DFT results

| formula | symmetry | method | remark | ΔE_mix vs. R-3 Si and R-3 Sn [meV per atom] |
|---|---|---|---|---|
| Sn3Si | P1 | LDA | doubtful: it includes the strain energy of another functional's geometry | 73.96 |